Computed values

the gas-phase proton-transfer reaction SnCl2 + N2H4 → Sn(NH2NH)Cl + HCl was studied in collision-limit rate theory on CCSD(T)//ωB97X-D3(BJ) (remark: the same calculation in ωB97M-V missed its lab check on rates; no saddle was found, and the real rate may be far lower), where its log10 of an upper limit on the rate constant (cm³ molecule⁻¹ s⁻¹) at 100 °C in the high-pressure limit equals -19.6, its log10 of an upper limit on the rate constant (cm³ molecule⁻¹ s⁻¹) at 200 °C in the high-pressure limit equals -17.5, its log10 of an upper limit on the rate constant (cm³ molecule⁻¹ s⁻¹) at 300 °C in the high-pressure limit equals -16.2 and its log10 of an upper limit on the rate constant (cm³ molecule⁻¹ s⁻¹) at 400 °C in the high-pressure limit equals -15.2.
Within PBEsol on HSE06 geometries, a vacancy of Si next to interstitial H in alpha-quartz SiO2 [P3221] (charge 0, spin 1/2, about C1 symmetry, nucleus: Si with 4 O at 1.59 to 1.71 Å, 2.46 Å from the atom with the most spin) (remark: the isotropic part lacks core polarization) is found to have an isotropic hyperfine interaction with the ²⁹Si nucleus of 10.7 MHz and an anisotropic HF interaction constant b for ²⁹Si (defined by A∥ = a + 2b) of 0.73 MHz.
Within ωB97M-V//ωB97X-D3(BJ), the gas-phase protolysis NbI5 + HCOOH → Nb(HCOO)I4 + HI (remark: this method missed its lab check on transition metals' reaction enthalpies) is found to have a reaction enthalpy ΔHr (298 K) of -17.4 kJ/mol, a Gibbs free energy of the products relative to the reactants at 100 °C and 1 bar of -10.1 kJ/mol, a Gibbs free energy of the products relative to the reactants at 200 °C and 1 bar of -8.6 kJ/mol, a Gibbs free energy of the products relative to the reactants at 300 °C and 1 bar of -7.3 kJ/mol and a Gibbs free energy of the products relative to the reactants at 400 °C and 1 bar of -6.3 kJ/mol.
NO* → N* + O* on TiN(100) (N/Ti termination) was studied in optB88-vdW//rev-vdW-DF2 (remark: not checked against measurements), where its energy of reaction with all species adsorbed separately equals -1.12 eV.
the gas-phase dissociative ionization e⁻ + HfCpF → HfCp + F⁺ + 2 e⁻ was studied in PBE0-D3(BJ)//ωB97X-D3(BJ) (remark: not checked against measurements), where its thermochemical onset at 0 K equals 24.25 eV.
Interstitial Cl in wurtzite CdSe [P63mc] was studied in r²SCAN+rVV10 with HSE06 band edges (remark: a lower state may be missing; a further charge may be stable), where its lowest thermodynamically stable charge state equals -1 e.
A surface Ge atom (bonded to 3 Ge, and to S of the adsorbate; 0.6 Å below the adsorbate-free surface's top heavy atom) beside intact adsorbed EtSH on adsorbate-free Ge(100) with buckled Ge-Ge dimers in a p(2×2) arrangement (adsorbate coverage of 0.78 per nm²) was studied in r²SCAN ΔSCF on r²SCAN+rVV10 geometries (remark: its lab check passed, but had no case like this; a 3p hole stands in for the 3d one), where its Ge 3d5/2 XPS peak position on a binding-energy scale zeroed at the adsorbate-free surface's vacuum level and calibrated with one measured line equals 34.11 eV, its Ge 3d5/2 chemical shift referenced to the substrate's own Ge 3d5/2 line equals 0.31 eV, its initial-state contribution to the Ge 3d5/2 core-level shift relative to the substrate peak equals 0.21 eV and its final-state (screening) contribution to the Ge 3d5/2 binding energy shift from the substrate line equals 0.10 eV.
The reaction O-H* + SiH2(NEt2)2 → O-SiH2(NEt2)* + HNEt2 (first ligand exchange) on hydroxyl-covered α-Al2O3(0001) surface bearing 15.3 bridging OH groups nm⁻² (1.37 nm² supercell) was studied in ωB97M-V//r²SCAN+rVV10 (remark: not checked against measurements), where its E_ads before reaction (negative = bound) equals -0.86 eV, its reaction energy after desorption of the gaseous product, relative to the separated reactants equals -0.84 eV, its E(separated products, best site found) − E(separated reactants) equals -1.15 eV, its energy change from separated reactants to products still adsorbed on the surface equals -1.49 eV and its desorption energy of the gaseous product equals 0.65 eV.